Computed values

crystal, space group, case, method, result
titanium niobium silicide TiNbSi4, No. 22, -0.75% uniaxial strain along [001], PBEsol, cell parameter a 4.791 Å; lattice parameter b 8.263 Å; c 8.503 Å; D_calc 4.994 g/cm³; nearest-neighbor distance averaged over all atoms 2.521 Å; min. Nb–1NN distance 2.560 Å
Mn2AlBi3, P-6m2, at 9 GPa, MACE-MPA-0 (machine-learned potential), volume per atom 20.5 Å^3/atom